Calculations on K on Si's site in alpha-quartz SiO2 (P3221) with HSE06 (remark: this charge state isn't settled) yield a distance from the K atom to its nearest neighbour, O (charge +2) of 2.54 Å, a displacement of the K atom from the lattice site (charge +2) of 1.98 Å, a distance from the K atom to its nearest neighbour, O (charge +1) of 2.50 Å, a displacement of the K atom from the lattice site (charge +1) of 1.96 Å, a distance from the K atom to its nearest neighbour, O (charge -1) of 2.34 Å and a displacement of the K atom from the lattice site (charge -1) of 1.74 Å.